Calculated properties

Task: estimate the r2SCAN meta-GGA result for Eu3WO6Cl3 (P63/m).
Answer: average QTAIM atomic volume of Eu 14.9 Å^3, average QTAIM atomic volume of W 8.9 Å^3, average QTAIM atomic volume of O 11.6 Å^3 and average QTAIM atomic volume of Cl 23.6 Å^3

Task: estimate the r2SCAN meta-GGA result for trigonal Co₂AlGe₂ (No. 164).
Answer: average QTAIM atomic volume of Co 14.5 Å^3, average QTAIM atomic volume of Al 6.0 Å^3 and average QTAIM atomic volume of Ge 15.6 Å^3

Task: estimate the r2SCAN meta-GGA result for cubic CrIr₃ (No. 221).
Answer: average QTAIM atomic volume of Cr 8.8 Å^3 and average QTAIM atomic volume of Ir 15.5 Å^3

Task: estimate the r²SCAN+rVV10 result for monoclinic CsYVS₄ (No. 11).
Answer: average QTAIM atomic volume of Cs 38.1 Å^3, average QTAIM atomic volume of Y 15.0 Å^3, average QTAIM atomic volume of V 10.0 Å^3 and average QTAIM atomic volume of S 31.9 Å^3

Q: What does r2SCAN meta-GGA give for LaRuAl11 (C2/m)?
A: The average QTAIM atomic volume of La is 22.1 Å^3, the average QTAIM atomic volume of Ru is 34.6 Å^3 and the average QTAIM atomic volume of Al is 15.0 Å^3.

Task: estimate the r²SCAN+rVV10 result for orthorhombic CH₅FO₄PSc (No. 19).
Answer: average QTAIM atomic volume of Sc 8.3 Å^3, average QTAIM atomic volume of H 4.5 Å^3, average QTAIM atomic volume of C 12.6 Å^3, average QTAIM atomic volume of P 3.4 Å^3, average QTAIM atomic volume of O 16.6 Å^3 and average QTAIM atomic volume of F 14.4 Å^3

Q: What does r²SCAN+rVV10 give for triclinic C₆H₂₄N₄O₈ (No. 2)?
A: The average QTAIM atomic volume of C is 6.3 Å^3, the average QTAIM atomic volume of H is 3.5 Å^3, the average QTAIM atomic volume of O is 17.5 Å^3 and the average QTAIM atomic volume of N is 10.6 Å^3.

Q: What does r2SCAN meta-GGA give for triclinic HfZr₈Co₂ (No. 2)?
A: The average QTAIM atomic volume of Hf is 21.7 Å^3, the average QTAIM atomic volume of Zr is 20.5 Å^3 and the average QTAIM atomic volume of Co is 21.7 Å^3.

Task: estimate the r2SCAN meta-GGA result for monoclinic BaRhIn (No. 14).
Answer: average QTAIM atomic volume of Ba 29.5 Å^3, average QTAIM atomic volume of Rh 27.9 Å^3 and average QTAIM atomic volume of In 30.9 Å^3

Q: What does r²SCAN+U+rVV10 give for monoclinic RbCdFeBr₅ (No. 15)?
A: The average QTAIM atomic volume of Rb is 28.7 Å^3, the average QTAIM atomic volume of Cd is 17.4 Å^3, the average QTAIM atomic volume of Fe is 14.8 Å^3 and the average QTAIM atomic volume of Br is 39.3 Å^3.

Task: estimate the r²SCAN+rVV10 result for tetragonal Tl₂AgCuI₄ (No. 121).
Answer: average QTAIM atomic volume of Tl 29.4 Å^3, average QTAIM atomic volume of Ag 22.8 Å^3, average QTAIM atomic volume of Cu 16.2 Å^3 and average QTAIM atomic volume of I 39.3 Å^3

Q: What does r2SCAN meta-GGA give for Co3(C4O4)2(OH)2 (C2/m)?
A: The average QTAIM atomic volume of Co is 9.1 Å^3, the average QTAIM atomic volume of H is 3.4 Å^3, the average QTAIM atomic volume of C is 8.1 Å^3 and the average QTAIM atomic volume of O is 15.0 Å^3.

Q: What does r2SCAN meta-GGA give for monoclinic La₂NiGa (No. 11)?
A: The average QTAIM atomic volume of La is 26.2 Å^3, the average QTAIM atomic volume of Ni is 21.9 Å^3 and the average QTAIM atomic volume of Ga is 25.6 Å^3.

Task: estimate the r2SCAN meta-GGA result for monoclinic Pd₈Pt₂Sb (No. 12).
Answer: average QTAIM atomic volume of Pd 14.9 Å^3, average QTAIM atomic volume of Pt 16.9 Å^3 and average QTAIM atomic volume of Sb 16.2 Å^3

Q: What does r²SCAN+rVV10 give for orthorhombic C₅H₉AuBr₃N (No. 62)?
A: The average QTAIM atomic volume of N is 16.5 Å^3, the average QTAIM atomic volume of H is 7.2 Å^3, the average QTAIM atomic volume of Au is 20.7 Å^3, the average QTAIM atomic volume of C is 9.3 Å^3 and the average QTAIM atomic volume of Br is 37.5 Å^3.

Task: estimate the r2SCAN meta-GGA result for tetragonal IrPd₂Zn₃ (No. 123).
Answer: average QTAIM atomic volume of Ir 18.0 Å^3, average QTAIM atomic volume of Pd 16.5 Å^3 and average QTAIM atomic volume of Zn 10.5 Å^3

Q: What does r2SCAN meta-GGA give for hexagonal Sr₅V₃O₁₂(O₂) (No. 176)?
A: The average QTAIM atomic volume of Sr is 16.8 Å^3, the average QTAIM atomic volume of V is 7.5 Å^3 and the average QTAIM atomic volume of O is 15.6 Å^3.

Task: estimate the r2SCAN meta-GGA result for orthorhombic Sc₃CrB₇ (No. 63).
Answer: average QTAIM atomic volume of Sc 9.7 Å^3, average QTAIM atomic volume of Cr 9.1 Å^3 and average QTAIM atomic volume of B 10.2 Å^3

Task: estimate the r2SCAN meta-GGA result for orthorhombic TaWNi₆ (No. 25).
Answer: average QTAIM atomic volume of Ta 12.4 Å^3, average QTAIM atomic volume of W 13.6 Å^3 and average QTAIM atomic volume of Ni 11.4 Å^3

Task: estimate the r²SCAN+U result for triclinic Y₄MgMn₃O₁₂ (No. 2).
Answer: average QTAIM atomic volume of Y 12.0 Å^3, average QTAIM atomic volume of Mg 4.4 Å^3, average QTAIM atomic volume of Mn 7.2 Å^3 and average QTAIM atomic volume of O 12.3 Å^3

Task: estimate the r²SCAN+rVV10 result for C22H20CuN4O6 (P-1).
Answer: average QTAIM atomic volume of N 13.9 Å^3, average QTAIM atomic volume of H 6.0 Å^3, average QTAIM atomic volume of Cu 12.1 Å^3, average QTAIM atomic volume of C 9.5 Å^3 and average QTAIM atomic volume of O 15.8 Å^3

Task: estimate the r2SCAN meta-GGA result for hexagonal Ca₂TaIr₃ (No. 194).
Answer: average QTAIM atomic volume of Ca 12.3 Å^3, average QTAIM atomic volume of Ta 15.5 Å^3 and average QTAIM atomic volume of Ir 23.8 Å^3

Q: What does r²SCAN+rVV10 give for monoclinic Sc₆Bi₅Sb (No. 12)?
A: The average QTAIM atomic volume of Sc is 12.6 Å^3, the average QTAIM atomic volume of Bi is 40.5 Å^3 and the average QTAIM atomic volume of Sb is 39.6 Å^3.

Task: estimate the r2SCAN meta-GGA result for monoclinic Y₆ON₅ (No. 12).
Answer: average QTAIM atomic volume of Y 13.2 Å^3, average QTAIM atomic volume of O 14.3 Å^3 and average QTAIM atomic volume of N 16.1 Å^3